Calculated properties

clean W(110) vs. amorphous SiO₂ with 4.1 OH/nm², initial uptake of bis(cyclopentadienyl)dimethylhafnium after the inhibitor aniline (100 Pa; a layer with a one-molecule gap in each cell wherever it stays), precursor at 10 Pa by transition-state theory on rev-vdW-DF2//r2SCAN+rVV10 (no better than guessing on published processes) (remark: this method missed its lab check on sticking probabilities; first steps on ideal surfaces, not a film's selectivity; one patch of a glass that a learned potential made; the limits are for a further step that takes 1 s or no time; the slab has a lower form; this approach missed its lab check on selectivity; uptake on W(110) is rough) => lower bound on the uptake rate on W(110) relative to that on SiO₂ at 150 °C, as log10 -7.4, lower bound on the uptake rate on W(110) relative to that on SiO₂ at 250 °C, as log10 -9.9, lower bound on the uptake rate on W(110) relative to that on SiO₂ at 350 °C, as log10 -11.2, upper bound on log10 of the uptake-rate ratio, W(110) to SiO₂, at 150 °C 0.0, upper bound on log10 of the uptake-rate ratio, W(110) to SiO₂, at 250 °C 0.1, upper bound on log10 of the uptake-rate ratio, W(110) to SiO₂, at 350 °C 0.4